Calculated properties

Ba2Ag2SeTeH2 [P4mm]
functional: HSE06
lowest optical phonon frequency at Γ (imaginary shown as negative): 46.15 cm^-1

O [Cmcm]
functional: rVV10
lowest optical phonon frequency at Γ (imaginary shown as negative): 107.2 cm^-1

C4Te6 [P21/c]
functional: rVV10
lowest optical phonon frequency at Γ (imaginary shown as negative): 27.02 cm^-1

MoSi2-type Ti2Pd [I4/mmm], -2.25% strain along [100], no Poisson relaxation
functional: HSE06
lowest optical phonon frequency at Γ (imaginary shown as negative): 156.8 cm^-1